Simulation summary

According to rev-vdW-DF2, Al₆SSe₃Te₂ [P3m1] has an elastic constant C13 of 10.06 GPa, an elastic constant C33 of 32.97 GPa, an elastic constant C44 of 9.30 GPa and a Poisson's ratio (Hill average) of 0.244.